Simulation summary

ZrO$_{2}$ in the tetragonal P42/nmc structure with Ga replacing 6.25% of the cations, charge-balanced by vacancies on 1.56% of the O sites, stress-free, one quasi-random Zr30Ga2O63 cell
functional: LDA
remark: the same calculation in r2SCAN+rVV10 missed its lab check
mean static permittivity (at fixed strain): 36.0
lowest principal static permittivity (at fixed strain): 21.6
middle principal static permittivity (at fixed strain): 41.2
highest principal static permittivity (at fixed strain): 45.1

ZrO$_{2}$ in the tetragonal P42/nmc structure with Pb replacing 3.12% of the cations, charge-balanced by vacancies on 1.56% of the O sites, stress-free, one quasi-random Zr31PbO63 cell
functional: LDA
remark: the same calculation in r2SCAN+rVV10 missed its lab check; functionals disagree widely
mean static permittivity (at fixed strain): 41.7
lowest principal static permittivity (at fixed strain): 21.5
middle principal static permittivity (at fixed strain): 50.9
highest principal static permittivity (at fixed strain): 52.6

P21/c Hf$_{0.5}$Zr$_{0.5}$O$_{2}$, clamped to the polar phase's (011) plane at -1% biaxial strain, in its own lowest orientation, one quasi-random Hf16Zr16O64 cell
functional: PBEsol
remark: not checked against measurements
mean static permittivity (at fixed strain): 22.9
static permittivity normal to the film (at fixed strain, with its long axis at about 45° to the film's normal, its twofold axis in the film's plane and the normal within its acute angle): 19.8
mean optical permittivity: 5.13
lowest principal static permittivity (at fixed strain): 17.1
middle principal static permittivity (at fixed strain): 23.7
highest principal static permittivity (at fixed strain): 27.8

Zn-substituted polar orthorhombic ZrO$_{2}$ with Zn on 3.12% of cation sites and 1.56% of the O sites vacant to compensate it, (111) film at 0% biaxial strain, one quasi-random Zr31ZnO63 cell
functional: r²SCAN
remark: not checked against measurements
mean static permittivity (at fixed strain): 25.9
static permittivity normal to the film (at fixed strain): 26.1
mean optical permittivity: 4.98
static permittivity along the long axis a (at fixed strain): 21.6
static permittivity along b (at fixed strain): 27.6
static permittivity along the polar axis c (at fixed strain): 28.5

m-HfO$_{2}$ (P21/c) with Si on 12.5% of cation sites, arranged so the dopants fill neighbouring cation planes in turn, the planes normal to the polar phase's b axis, stress-free, Hf28Si4O64 cell
functional: PBEsol
mean static permittivity (at fixed strain): 19.7
lowest principal static permittivity (at fixed strain): 16.0
middle principal static permittivity (at fixed strain): 18.1
highest principal static permittivity (at fixed strain): 25.2

yttrium-doped TiO$_{2}$ anatase with interstitial lithium (1 Y in place of Ti and 1 Li_int in 8 formula units), lowest arrangement found, stress-free, space group P1, the ideal anatase cell's axes a ≤ b, single domain at 0 K and fixed strain
functional: r²SCAN+rVV10 with PBEsol's Born charges and ε∞
remark: this method missed its lab check; functionals give different space groups; the cell is polar, so this may be a frozen ferroelectric's response
mean static permittivity: 45.2
static permittivity along a: 37.3
static permittivity along b: 76.5
static permittivity along c: 21.9

polar orthorhombic (Pca21) ZrO2 with S on 3.12% of the anion sites, stress-free, Zr32O62S2 cell
functional: r²SCAN
mean static permittivity (at fixed strain): 27.0
static permittivity along the long axis a (at fixed strain): 23.5
static permittivity along b (at fixed strain): 28.5
static permittivity along the polar axis c (at fixed strain): 28.8

Hf$_{0.5}$Zr$_{0.5}$O$_{2}$ in the monoclinic P21/c phase with cation-site fractions of 6.25% La and 6.25% Sc and a compensating O-site vacancy fraction of 3.12%, stress-free, one quasi-random Hf14Zr14La2Sc2O62 cell
functional: r²SCAN
mean static permittivity (at fixed strain): 19.4
lowest principal static permittivity (at fixed strain): 16.6
middle principal static permittivity (at fixed strain): 20.1
highest principal static permittivity (at fixed strain): 21.5

Sc:HfO$_{2}$, monoclinic P21/c, with Sc on 6.25% of cation sites, compensating V_O on 1.56% and uncompensated V_O on 3.12% of O sites, stress-free, one quasi-random Hf30Sc2O61 cell
functional: HSE06
remark: not checked against measurements
mean static permittivity (at fixed strain): 17.0
mean optical permittivity: 4.57
lowest principal static permittivity (at fixed strain): 14.6
middle principal static permittivity (at fixed strain): 17.4
highest principal static permittivity (at fixed strain): 19.1

tetragonal (P42/nmc) HfO2 with Zr on 50% of the cation sites, with the dopants filling adjacent cation planes in turn, normal to the polar phase's c axis, stress-free, Hf16Zr16O64 cell
functional: r²SCAN+rVV10
remark: this method missed its lab check; functionals disagree widely
mean static permittivity (at fixed strain): 60.4
lowest principal static permittivity (at fixed strain): 17.5
middle principal static permittivity (at fixed strain): 80.1
highest principal static permittivity (at fixed strain): 83.7

tetragonal P42/nmc ZrO$_{2}$ with Lu and Nb substituting 6.25% and 6.25% of the cations, respectively, stress-free, one quasi-random Zr28Lu2Nb2O64 cell
functional: PBEsol
remark: the same calculation in r2SCAN+rVV10 missed its lab check
mean static permittivity (at fixed strain): 48.4
lowest principal static permittivity (at fixed strain): 21.4
middle principal static permittivity (at fixed strain): 57.1
highest principal static permittivity (at fixed strain): 66.8

polar o-Hf$_{0.5}$Zr$_{0.5}$O$_{2}$ co-doped with cation-site V (12.5%) and anion-site N (6.25%), stress-free, one quasi-random Hf14Zr14V4O60N4 cell
functional: HSE06
remark: the polar phase is strongly distorted
mean static permittivity (at fixed strain): 27.7
static permittivity along the long axis a (at fixed strain): 20.5
static permittivity along b (at fixed strain): 30.2
static permittivity along the polar axis c (at fixed strain): 32.5

(La, Al) co-substituted perovskite SrTiO$_{3}$ (1 La on Sr sites and 1 Al on Ti sites per 4 formula units), lowest arrangement found, (110) film at -2% biaxial strain, space group Pm, pseudocubic axes a ≤ b, single domain at 0 K and fixed strain
functional: r²SCAN+rVV10 with PBEsol's Born charges and ε∞
remark: this method missed its lab check; for one orientation of the dopants; the cell is polar, so this may be a frozen ferroelectric's response; its symmetry isn't settled; omits the quantum motion that keeps real SrTiO3 non-polar
mean static permittivity: 63.4
static permittivity normal to the film: 70.4
static permittivity along a: 74.9
static permittivity along b: 74.9
static permittivity along c: 40.5

rutile TiO2 with 2 Al for Ti and 1 O vacancy in 16 formula units, lowest arrangement found, (101) film strained 50% of the way to the lattice of IrO2, space group P1, the ideal rutile cell's axes, single domain at 0 K and fixed strain
functional: PBEsol
remark: the same calculation in r2SCAN+rVV10 missed its lab check; the rutile cell can't hold a distortion that may lower it; functionals give different space groups; for one orientation of the dopants; the cell is polar, so this may be a frozen ferroelectric's response; undoped rutile TiO2 comes out much too soft
mean static permittivity: 203
static permittivity normal to the film: 299
static permittivity along a: 114
static permittivity along b: 102
static permittivity along c: 394

perovskite-type CaHfO$_{3}$, (111) film at +2% biaxial strain, space group P21/c, pseudocubic axes a ≤ b ≤ c, single domain at 0 K and fixed strain
functional: LDA
remark: not checked against measurements
mean static permittivity: 32.7
static permittivity normal to the film: 32.2
static permittivity along a: 25.2
static permittivity along b: 25.2
static permittivity along c: 47.8

a (001) superlattice of perovskite SrTiO3 and BaZrO3, 2 and 2 cation planes in turn, stress-free, space group Pc, pseudocubic axes a ≤ b, single domain at 0 K and fixed strain
functional: PBEsol
remark: the same calculation in r2SCAN+rVV10 missed its lab check; the cell is polar, so this may be a frozen ferroelectric's response; omits the quantum motion that keeps real SrTiO3 non-polar
mean static permittivity: 41.1
static permittivity normal to the layers: 54.1
static permittivity along a: 34.6
static permittivity along b: 34.6
static permittivity along c: 54.1